Relaxed structures from a DFT study of the gas-phase ligand exchange Hf(N(CH3)2)3Cp + BH3 → HfH(N(CH3)2)2Cp + BH2N(CH3)2

They can include metastable forms and fragments. Learned potentials proposed many of the starting structures.

An intermediate (1 B, 11 C, 26 H, 1 Hf and 3 N atoms, singlet), relaxed in ωB97X-D3(BJ):
42
pbc="F F F"
Hf -0.117 0.312 -0.057
C 1.753 -1.882 1.449
H 1.161 -2.206 2.32
H 1.383 -2.407 0.561
H 2.808 -2.169 1.618
N 1.64 -0.433 1.257
C 2.177 0.258 2.428
H 2.132 1.345 2.285
H 3.235 -0.019 2.584
H 1.614 -0.006 3.338
C -1.438 0.887 -2.692
H -2.215 0.41 -2.074
H -1.752 1.934 -2.887
H -1.445 0.356 -3.665
N -0.135 0.798 -2.061
C 0.907 1.236 -2.963
H 0.779 2.299 -3.258
H 1.898 1.135 -2.502
H 0.908 0.641 -3.899
C -1.544 -2.28 0.964
H -1.051 -3.266 1.073
H -2.632 -2.472 0.856
H -1.391 -1.74 1.911
N -1.006 -1.539 -0.157
C -1.067 -2.325 -1.377
H -2.109 -2.607 -1.631
H -0.491 -3.268 -1.281
H -0.648 -1.761 -2.221
C -1.092 2.632 0.282
H -0.912 3.356 -0.512
C -0.248 2.387 1.393
H 0.673 2.922 1.619
C -0.835 1.349 2.17
H -0.438 0.937 3.097
C -2.025 0.946 1.528
H -2.709 0.168 1.864
C -2.183 1.734 0.359
H -3.007 1.665 -0.348
B 2.296 0.05 -0.063
H 1.898 1.232 -0.197
H 3.497 -0.006 -0.155
H 1.732 -0.603 -0.951
